DFT results

ordered Sc$_{0.5}$Ga$_{0.5}$YN$_2$ (#65) by WC → calculated energy band gap 0.53 eV
Rh4Cu6NiRu (P-1) by DFT (r2SCAN) → DOS near E$_F$ (about ±0.4 eV) 1.004 states/eV per atom
Ag$_3$Ba$_2$Se$_2$Te$_2$ (#139) by DFT (LDA) (remark: doubtful: it includes the strain energy of another functional's geometry) → formation energy per atom -0.67 eV atom⁻¹
ordered CdS$_{0.4}$Se$_{0.2}$Te$_{0.4}$ (#107), P = 2 GPa by vdW-DF-cx → DOS near E$_F$ (about ±0.2 eV) 0.198 states/eV per atom
Ag$_4$Mo (#87) by DFT (r2SCAN) → volume 17.4 Å^3/atom
C$_9$H$_4$IN$_3$S$_2$ (#14) by rVV10 (remark: doubtful: it relaxed to a cell whose proportions differ from the given one's by over 8%) → bulk modulus B$_0$ 14 GPa
Al$_5$Co$_2$Ti (#139) by hybrid DFT (HSE06) → formation energy per atom -0.44 eV atom⁻¹
Mg$_2$SiS$_4$ (#164) by DFT (r2SCAN) → Debye characteristic temperature from elastic data 429.6 K
Au$_4$CdCa$_3$Ba$_3$ (#8) by DFT (r2SCAN) → DOS near E$_F$ (about ±0.4 eV) 0.689 states/eV per atom
Ti$_2$MgC (#166) by SevenNet-0 (machine-learned potential) → bulk modulus B$_0$ 83 GPa
Cu$_4$Cd$_3$Rh (#139) by DFT-PBEsol → DOS near E$_F$ (about ±0.2 eV) 0.370 states/eV per atom
PdK$_2$H$_3$Cl (#38) by DFT (LDA) → calculated minimum direct energy gap 2.063 eV
MnCsBr$_3$ (#194), +2% (0001) biaxial strain, out-of-plane dimension fixed by DFT (r2SCAN) (remark: not the ground state) → net magnetization 1.00 μB per atom
Mg$_3$P$_2$O$_8$ (#64) by hybrid DFT (HSE06) → calculated energy band gap 7.10 eV
Co$_3$V (#194), under biaxial strain of -3% in the (10$\bar{1}$0) plane by hybrid DFT (HSE06) → calculated energy band gap 0.00 eV
NbAu$_3$S$_3$Se (#160) by PET-OMat-S (machine-learned potential) → lowest zone-center optical phonon frequency (negative if imaginary) 20.02 cm-1
MoTa$_2$Ge$_2$Si$_4$ (#21) by PET-OMat-S (machine-learned potential) → formation energy per atom -0.35 eV atom⁻¹
CdMg$_2$Cl$_6$ (#12) by DFT (LDA) → direction-averaged hole mass m$_h$ (harmonic mean) 2.497 m0
Ti$_3$SrO$_7$ (#11), uniaxial strain ∥ [100]: -2% by r²SCANh → calculated minimum direct energy gap 4.048 eV
CuMgRbTe$_2$ (#119), uniaxial strain ∥ [110]: +1% by PET-OMAD-S (machine-learned potential) → volume 29.0 Å^3/atom
V$_4$C$_2$SnPb (#187) by hybrid DFT (HSE06) (remark: without LO-TO splitting) → highest Γ-point phonon frequency 697 cm-1
Pb4SSeTe2 (Imm2) by PET-OMAD-S (machine-learned potential) → highest Γ-point phonon frequency of the simulation cell 195.8 cm-1, relative energy E$_{rel}$ (reference: P4/mmm ordering) -15.88 meV/atom
Fe2PdB2 (P4/mbm) by DFT (LDA) → DOS near E$_F$ (about ±0.2 eV) 0.785 states/eV per atom, spin polarization ratio near the Fermi energy -25.41 %, Voigt–Reuss–Hill shear modulus 79.20 GPa, Hill Young's modulus E$_H$ 216.6 GPa, elastic modulus C$_{11}$ 372.0 GPa, elastic modulus C$_{12}$ 251.9 GPa
VHf$_2$TiO$_8$ (#21) by SOGGA11 → DOS near E$_F$ (about ±0.4 eV) 0.301 states/eV per atom, spin polarization ratio near the Fermi energy 87.98 %, largest local spin magnetic moment μ$_{spin}$ 0.894 μB